Computed values

* Hf3Ti3Ir2 (space group R32): DFT (LDA) (remark: doubtful: it includes the strain energy of another functional's geometry) formation energy per atom -0.53 eV per atom
* V₂Ti₂O₇ (space group Fd3̄m, cubic), on the lattice of Al2Ti2O7: HSE12s highest spin magnetic moment among all atomic sites 1.924 μB
* Ni₃AgSn₂Sb (space group Cm, monoclinic): PBEsol+DMFT largest local d moment surviving at long times in the paramagnet 0.057 μB, maximum instantaneous local moment of a d shell 0.955 μB, quasiparticle mass enhancement 1.212
* Hg₂SnSiAs₄ (space group I4̄2m, tetragonal): DFT (LDA) D(E) averaged from about 0.2 eV below to about 0.2 eV above E_F 0.160 states/eV per atom
* AgCu2Al4 (space group Cmmm): DFT-PBEsol calculated E_g 0.00 eV
* TiAg₆Al₆ (space group Immm, orthorhombic): EAM (force field) volume per atom 18.4 Å^3/atom
* Hf₂MoWO₁₀ (space group Pm, monoclinic), -0.5% biaxial strain in the (001) plane: MACE-MPA-0 (machine-learned potential) volume per atom 13.4 Å^3/atom
* AgCd2AlSe4 (space group Cm): DFT-r2SCAN (remark: doubtful) m_h* (harmonic average over directions) 0.395 m_e